{"formula": "CdInAlO4", "sg": "R3m", "case": "(11-20) surface, 5.0 Å thick", "xc": "PBEsol", "electron affinity [eV]": 4.70}
{"formula": "SnSeS", "case": "nanosheet", "xc": "PBEsol", "remark": "doubtful", "electron affinity [eV]": 5.26}